Calculated properties

Formula; Case; Theory; Remark; Result
gaseous Si(OH)2(OMe); name: dihydroxo(methoxo)silicon; binary-encounter-Bethe (BEB) theory on Hartree-Fock orbitals with an ωB97M-V threshold; not checked against measurements; "electron-impact ionization rate coefficient (Maxwellian electrons, kT = 2 eV) 2.9e-16 m³/s; electron-impact ionization rate coefficient (Maxwellian electrons, kT = 3 eV) 1.8e-15 m³/s; electron-impact ionization rate coefficient (Maxwellian electrons, kT = 5 eV) 1.1e-14 m³/s; electron-impact ionization rate coefficient (Maxwellian electrons, kT = 10 eV) 6.1e-14 m³/s"
sapphire (Al2O3); hydrogen-silicon pair (H_i–Si_Al), charge +1, spin 1/2, about C1 symmetry, nucleus: O with 4 Al at 1.87 to 1.97 Å and 1 H at 2.01 Å, 2.01 Å from the atom with the most spin; HSE; this charge is never the stable one; "principal ¹⁷O hyperfine value (smallest in size) -32.2 MHz; principal ¹⁷O hyperfine value (middle in size) -32.3 MHz; principal ¹⁷O hyperfine value (largest in size) -62.4 MHz; core-polarization part of the isotropic ¹⁷O hyperfine coupling 7.46 MHz"